{"compound": "magnesium cadmium zinc sulfide MgCd3Zn2S6", "space_group": "P3m1, no. 156", "system": "at the lattice parameters of MgCd3Zn2Se6", "method": "TASK", "harmonic average of the effective mass of holes over crystal directions [m_0]": 0.675}
{"compound": "Ag-Cu compound Ag7Cu", "space_group": "I4/mmm, no. 139", "method": "LDA (VWN)", "remark": "doubtful", "density of electronic states g(E) within roughly 0.2 eV on either side of the Fermi level [states/eV per atom]": 0.241}
{"compound": "TaTcIrAl", "space_group": "P-43m", "method": "LAK", "formation enthalpy [eV per atom]": -0.87}
{"compound": "Zr3AlN", "space_group": "Cmcm", "system": "+1.5% uniaxial strain along [001]", "method": "r2SCAN meta-GGA", "density of electronic states g(E) within roughly 0.2 eV on either side of the Fermi level [states/eV per atom]": 0.514, "energy relative to the unstrained structure [meV per atom]": 2.598, "σ (uniaxial, tension positive) [GPa]": 3.101}
{"compound": "chalcopyrite CdGeAs2", "space_group": "I-42d, no. 122", "method": "r2SCAN meta-GGA", "lattice constant a [Å]": 5.981, "lattice parameter c [Å]": 11.30, "D_calc [g/cm³]": 5.504, "average nearest-neighbor distance [Å]": 2.496, "experiment": "a = 5.943, c = 11.217 Å (tetragonal), density 5.6 g/cm³ (chalcopyrite, 298 K, crystalline)"}
{"compound": "Co-Al compound Co2Al5", "space_group": "R-3m, no. 166", "system": "↑↓↑↓ spin stacking of (11-20) planes", "method": "mTASK", "magnetic moment [μB per atom]": 0.00}
{"compound": "Hf-Co-Pt compound Hf2Co2Pt", "space_group": "P4/mbm, no. 127", "method": "DFT (PBEsol)", "remark": "without LO-TO splitting", "highest optical phonon frequency at Γ [cm^-1]": 272}
{"compound": "Mg4Hf4Cu3AgIn4", "space_group": "P-43m, no. 215", "method": "r2SCAN meta-GGA", "D_calc [g/cm³]": 8.583, "average nearest-neighbor distance [Å]": 2.888, "lattice constant a [Å]": 6.720, "In-site bond length averaged over the 8 nearest neighbours [Å]": 2.910}
{"compound": "NaIn3Sb2Te2", "space_group": "P-4m2", "method": "PET-MAD-S 1.6 (machine-learned potential)", "formation enthalpy [eV per atom]": -0.49}
{"compound": "SnCd3STe3", "space_group": "P3m1, no. 156", "system": "under biaxial strain of -1.6% in the (11-20) plane", "method": "r2SCAN meta-GGA", "energy relative to the unstrained structure [meV per atom]": 2.693, "average in-plane stress (tensile positive) [GPa]": -0.714}
{"compound": "In2SeS", "space_group": "P2/m, no. 10", "method": "r2SCAN meta-GGA", "remark": "doubtful: it relaxed to a cell whose proportions differ from the given one's by over 8%", "speed of sound (shear waves, polycrystal) [km/s]": 1.858, "Debye temperature from elastic wave velocities [K]": 205.7}
{"compound": "Ti-Co-Ni-Al compound Ti2Co3NiAl10", "space_group": "Amm2, no. 38", "system": "under uniaxial strain of +1.6% in the [010] direction, other dimensions fixed", "method": "r2SCAN meta-GGA", "density of electronic states g(E) within roughly 0.4 eV on either side of the Fermi level [states/eV per atom]": 0.431, "energy relative to the unstrained structure [meV per atom]": 3.124, "σ (uniaxial, tension positive) [GPa]": 4.394}